Formula  Symmetry  System  Method  Calculated smallest valence-to-conduction band gap at the same k-point [eV]  measured
cubic plumbous chloride  Fm-3m  +3% strain along [110], no Poisson relaxation  GW (G₀W₀@PBEsol)  4.855  unstrained PbCl2 (orthorhombic, Pnma): band gap 4.88 eV (298 K)